Computed values

LaYBi2 (R-3m, No. 166), (11-20) surface plane, 4.5 Å film; r²SCAN+SOC; electron affinity (EA) 3.31 eV
Ti4TaV3Si8 (Pmm2, No. 25), neutral vacant Ti site (site 3 of 4), 32-atom cell, from the pure elements; r²SCAN+SOC (remark: doubtful: it includes the strain energy of another functional's geometry); ΔEf 1.93 eV
NaInGe2O6 (C2/c), S substituting for O (2-fold site), 1 in 24; LDA (remark: doubtful: it includes the strain energy of another functional's geometry); ΔE_sub 3.02 eV
ScCu4Al (F-43m), neutral Sc-on-Cu antisite, 24-atom cell, from the pure elements; LDA (remark: doubtful: it includes the strain energy of another functional's geometry); ΔEf 1.10 eV
TaRuNi4 (F-43m), Co substituting for Ru, 1 in 4; OFR2; D(E) averaged from about 0.4 eV below to about 0.4 eV above EF 1.122 states/eV per atom; spin polarization near the Fermi level -12.23 %; M_tot per cell 5.795 μ_B; largest local magnetic moment (spin contribution) 1.650 μ_B
MnFe2Ni3 (Amm2, No. 38); LDA; net magnetic moment μ 1.34 Bohr magnetons per atom
BaCrS2 (P4/nmm, No. 129), (100) surface plane, 9.1 Å film; GGA-PBEsol; WF 3.32 eV
La2AsTe (P4/mmm, No. 123), neutral interstitial Te, 32-atom cell; OFR2; D(E) averaged from about 0.4 eV below to about 0.4 eV above EF 0.422 states/eV per atom
GaAl4P2Sb3 (Cm, No. 8), (010) surface plane, 4.2 Å film; GGA-PBEsol; computed Eg (direct) 1.615 eV
Te6Se17IO6 (P1); N12 (remark: doubtful: the moment doesn't fit the electron count, so bands are partly filled on this k-mesh); largest local magnetic moment (spin contribution) 0.199 μ_B
NiGeP3 (Cc, No. 9), neutral B interstitial defect, 30-atom cell; HSEsol; D(E) averaged from about 0.4 eV below to about 0.4 eV above EF 0.249 states/eV per atom
SnTe5, (100)-cut slab, about 11 Å thick, with Se for the outermost Te; LDA; D(E) averaged from about 0.2 eV below to about 0.2 eV above EF 0.658 states/eV per atom
Ti2RhPtCu2Al2 (P-4m2, No. 115), Ag incorporated on the Pt sublattice, 1 in 4; BEEF-vdW (remark: doubtful: it includes the strain energy of another functional's geometry); ΔE_sub 2.28 eV
Zr3C2Si (P6_3/mmc, No. 194), neutral vacant C site, 36-atom cell, from the pure elements; GGA-PBEsol; ΔEf 2.42 eV
Ni2InSn (Pmm2, No. 25), neutral vacant Sn site (site 1 of 3), 24-atom cell; r²SCAN; D(E) averaged from about 0.4 eV below to about 0.4 eV above EF 0.513 states/eV per atom
YZnSn2 (P4/nmm, No. 129), (100) surface plane, 8.6 Å film; r²SCAN; surface formation energy 0.89 J/m²
CaZrP (P4/nmm, No. 129), (100) surface plane, 14.4 Å film; GGA-PBEsol; D(E) averaged from about 0.2 eV below to about 0.2 eV above EF 0.665 states/eV per atom
Ba3Mg4Zn4 (I-42m, No. 121), La incorporated on the Ba sublattice, 1 in 9; HSE; D(E) averaged from about 0.4 eV below to about 0.4 eV above EF 0.696 states/eV per atom
Co5Ni3Ag2 (P3m1); r²SCAN; cell length a 2.571 Å; c-axis lattice parameter 21.12 Å
VTa2NbC4 (R-3m); GGA-PBEsol; D(E) averaged from about 0.2 eV below to about 0.2 eV above EF 0.379 states/eV per atom; isotropic shear modulus μ (Hill approximation) 223.0 GPa; aggregate Young's modulus Y (VRH) 545.5 GPa; second-order elastic constant C11 612.7 GPa; second-order elastic constant C12 174.9 GPa; second-order elastic constant C13 201.2 GPa
SrLaPt2P2 (P-3m1, No. 164), (11-20) surface plane, 4.1 Å film; r²SCAN+SOC; computed electronic band gap 0.00 eV
Sc2Ti2Sn2N (I4/mmm, No. 139); MACE-MPA-0 (machine-learned potential); formation energy per atom -0.96 eV per atom
PdPt3Si8 (C2/m, No. 12); GGA-PBEsol; energy of mixing ΔE_mix (reference states: PtSi2 and PdSi2, both in space group Pnnm) -0.257 meV atom⁻¹
Hf2Ti2P5 (C2/m, No. 12); MS-B86bl; D(E) averaged from about 0.4 eV below to about 0.4 eV above EF 0.353 states/eV per atom; energy of mixing ΔE_mix (reference states: Ti4P5 and Hf4P5, both in space group I4/m) 19.84 meV atom⁻¹
Ca5Pb3 (P6_3/mcm, No. 193), (10-11) surface plane, 5.2 Å film; GGA-PBEsol; WF 3.03 eV
CaSc2Pt3 (P4/mmm, No. 123), Co incorporated on the Pt sublattice (14-fold site), 1 in 12; GGA-PBEsol; ΔE_sub 1.84 eV
Hf3Zr2CN4 (C2/m, No. 12); LDA; D(E) averaged from about 0.4 eV below to about 0.4 eV above EF 0.289 states/eV per atom
Zr2TiN (Immm), (100) surface, 9.9 Å film; HSE; WF 2.71 eV
TiTaCo2Al2 (Pm, No. 6); r²SCAN; cell length a 2.925 Å; unit cell dimension b 4.255 Å; c-axis lattice parameter 6.798 Å; density 8.053 g/cm3; average nearest-neighbour interatomic distance 2.482 Å; mean bond length at the Ta site for 12-fold coordination 2.783 Å
Ba2MgSn6 (P-3m1, No. 164), (11-20) surface plane, 6.9 Å film; r²SCAN; D(E) averaged from about 0.2 eV below to about 0.2 eV above EF 0.485 states/eV per atom
V3P (I-4, No. 82), neutral C interstitial defect, 32-atom cell; r²SCAN; D(E) averaged from about 0.4 eV below to about 0.4 eV above EF 0.755 states/eV per atom
Sr4CaAl9 (R-3m, No. 166); SevenNet-0 (machine-learned potential); second-order elastic constant C44 12.46 GPa; ν_VRH 0.352